Ag [Fm-3m], W on Ag's site at the coherent twin boundary on (111) by r2SCAN meta-GGA => Bader charge of W at the site nearest the fault plane 0.59 e, shortest interatomic distance from W at the site adjacent to the fault plane (closest site) 2.89 angstrom, QTAIM charge of W at a site remote from the fault 0.60 e, distance between W and its closest neighboring atom, far from the fault 2.889 angstrom, relaxation volume at a bulk-like site far from the fault plane -0.7 Å³
Ga2O3 in the amorphous phase, O atom (bonded to 3 Ga; 3.29 Å from the defect) (the higher in coupling of 2 such) at interstitial H (charge -1; as a hydroxyl; nearest metals Ga at 2.2 Å, Ga at 2.7 Å, Ga at 3.0 Å, Ga at 3.2 Å and Ga at 3.3 Å) by r2SCAN meta-GGA (remark: such values missed their lab check; a learned potential made the glass; metals trap two of the electrons, and in HSE06 such forms are almost never as stable as charge +1; includes a lasting rearrangement of the glass) => electric quadrupole coupling constant C_Q of the O-17 nucleus 6.62 MHz, quadrupolar asymmetry 0.36
loss of one I atom from adsorbed SiI2N(CH3)2 to the surface, forming SiIN(CH3)2* and I*, on Si-terminated MoSi2(112) in the tetragonal phase by r2SCAN+rVV10//rev-vdW-DF2 (remark: not checked against measurements) => ΔrE for separately adsorbed species -0.33 eV
CH3CH2CH2CH(ads) → CH3CH2CH2C(ads) + H(ads) on IrAl(110) with mixed Al/Ir termination by RPBE//rev-vdW-DF2 => Ea from the adsorbed reactant 0.59 eV
adsorbed CNH2 on the silicon-terminated (210) surface of TiSi (indexed with b < c < a) by RPBE//rev-vdW-DF2 (remark: the same calculation in rev-vdW-DF2 missed its lab check) => E_f [CH4(g)/NH3(g)/H2(g) reference] 2.04 eV
β-AlB4Lu, geometry optimized at the r²SCAN level, axis convention c < a < b by LAK => ballistic conductance per unit area across the (001) plane 0.498 ×10¹⁵ S/m², ballistic conductance per unit area across the (100) plane 0.268 ×10¹⁵ S/m², ballistic conductance per unit area across the (010) plane 0.222 ×10¹⁵ S/m², ballistic conductance per unit area across the (110) plane 0.267 ×10¹⁵ S/m², ballistic conductance per unit area across the (101) plane 0.464 ×10¹⁵ S/m², ballistic conductance per unit area across the (011) plane 0.473 ×10¹⁵ S/m²
B3 aluminium phosphide, As atom occupying an Al lattice site, zero net charge by PBEsol (partly with r2SCAN force constants) + T-matrix and Boltzmann transport (remark: the same calculation in r2SCAN missed its lab check; from a small supercell, whose images affect the defect strongly) => defect density required to reduce the lattice thermal conductivity by 10% at 300 K 2.3e+18 cm^-3, defect density required to reduce the lattice thermal conductivity by 50% at 300 K 5.6e+19 cm^-3
gas-phase reaction Ir(allyl)(cod) → Ir(allyl) + cod, cod: 1,5-cyclooctadiene by ωB97M-V//PBE0-D3(BJ) (remark: not checked against measurements) => reaction enthalpy for bond cleavage at 298 K 377.7 kJ/mol, Gibbs free energy of reaction at 298 K and 1 bar 317 kJ/mol, Gibbs free energy of reaction at 500 K and 1 bar 276 kJ/mol, Gibbs free energy of reaction at 700 K and 1 bar 236 kJ/mol
substitutional F on the O site in amorphous In-Ga-O (In:Ga = 1:2), at an O site originally bonded to Ga at 1.85 Å, In at 2.12 Å, In at 2.19 Å, Ga at 2.21 Å, Fermi level at the conduction band minimum, against ½F2 and ½O2 by r2SCAN meta-GGA (remark: a learned potential made the glass; not checked against measurements; one site in one model; the ion has left its site, so it's more like an interstitial near a neutral vacancy) => energy of formation for charge state -1 1.05 eV
amorphous gallium-zinc oxide (1:2 Ga:Zn), Ga atom (bonded to 4 O; 3.92 Å from the defect) at an O vacancy holding one H (charge -1; as H on metal; the missing O was bonded to 4 Zn; nearest metals Zn at 1.6 Å, Zn at 1.8 Å, Zn at 1.9 Å, Zn at 2.1 Å and Zn at 2.9 Å) by HSE06 on r2SCAN geometries (remark: such values missed their lab check; a learned potential made the glass; it may ionize in a larger cell; metals trap two of the electrons, and in HSE06 such forms are almost never as stable as charge +1) => C_Q(⁷¹Ga) 18.0 MHz
model 4 of the SiO2/Si(001) interface, O atom (bonded to 1 Si at 1.53 Å; 0.0 Å from the defect's centre; 7.5 Å into the amorphous SiO2 from the interface) at an O dangling bond (backed by one Si) (charge -1; 7.5 Å into the amorphous SiO2 from the interface) in a stack by HSE06 ΔSCF (remark: atoms' shifts narrowly missed their lab check; one small model of the interface) => O 1s BE shift vs. the same atom without the defect -5.49 eV
amorphous SiOCN network in which 11% of the atoms are hydrogen (simulation cell Si40O40N18C10H14), reaction Si-C + H2 → Si-H + H-C of one molecule with one Si-C bond, at one 1.98 Å bond picked for a low transition state, with the attacked Si bonded to 2 O, 1 N and 1 C, and the leaving C to 2 H and 2 Si at angles of 97°, 109° and 140° to the bond by r2SCAN+rVV10 (remark: this method missed its lab check on reaction energies; the glass is a bond-switching model) => Gibbs energy of reaction ΔrG (25 °C, all partial pressures 1 bar) -1.46 eV, Gibbs energy of reaction ΔrG (400 °C, all partial pressures 1 bar) -1.00 eV, Gibbs energy of reaction ΔrG (900 °C, all partial pressures 1 bar) -0.38 eV
amorphous gallium-zinc oxide (1:5 Ga:Zn), H atom (neighbours Zn at 1.60 Å (which has 3 O), Zn at 1.86 Å (4 O); nearest O at 2.54 and 2.59 Å) at an O vacancy holding one H (charge 0; as H on metal; the missing O was bonded to 4 Zn; nearest metals Zn at 1.9 Å, Zn at 1.9 Å, Zn at 1.9 Å, Zn at 2.7 Å and Zn at 2.9 Å) by r2SCAN meta-GGA (remark: a learned potential made the glass; it may ionize in a larger cell; this form is never the stable one in HSE06) => s-like net spin within the atom's PAW radius 0.022 electrons
zinc(II) oxide, Au atom occupying a Zn lattice site, defect charge -1, Au relaxes away from the ideal site by HSE06 hybrid DFT => d(Au–O) for the nearest O atom among the neighbours of Au and of its original site 2.05 angstrom, radial force constant for the shortest Au–O contact (counting O atoms neighbouring Au or its unrelaxed site) 11.4 eV/Å², d(Au–O) for the 2nd closest O neighboring Au or its starting site 2.07 angstrom, Au–O stretching force constant for the 2nd nearest O atom among the neighbors of Au and of its initial site 10.4 eV/Å², d(Au–Zn) for the nearest Zn atom among the neighbours of Au and of its original site 2.59 angstrom, radial force constant for the shortest Au–Zn contact (counting Zn atoms neighbouring Au or its unrelaxed site) 4.2 eV/Å²
the reaction Al(N(CH3)2)(Cp)* → Al(N(CH3)2)* + (Cp)* on Al-terminated Al3Ti(110) by optB88-vdW//rev-vdW-DF2 (remark: this method puts whole depositions too far uphill) => ΔrE for separately adsorbed species 0.82 eV
isolated neutral Ti–Au atom pair, lowest state found, V(r)/(Z_1Z_2e²/4πε_0r) by scalar-relativistic r2SCAN (remark: not checked against measurements) => V(r)/[Z₁Z₂e²/(4πε₀r)] at a separation of 0.7 Å 0.0201, V(r)/[Z₁Z₂e²/(4πε₀r)] at a separation of 0.8 Å 0.0133, V(r)/[Z₁Z₂e²/(4πε₀r)] at a separation of 0.9 Å 0.00903